We ran rev-vdW-DF2 on cyclo[C(CH2CH3)CH2CH2CH2CH] adsorbed on Ir(111) and found that its nearest-neighbour C_ads–Ir_surf distance is 2.14 Å and its longest intra-adsorbate C-C bond length is 1.55 Å.